formula; symmetry; functional; atomic volume [Å^3/atom]
CaMg14PbTe16; P-4m2; r2SCAN meta-GGA; 35.2
BaBi2CsNb3O12; Cm; r2SCAN meta-GGA; 15.9
Li2HgZn2SnS6; P-4; r2SCAN meta-GGA; 21.8
C16O4Ti19; P-3m1; r2SCAN meta-GGA; 10.3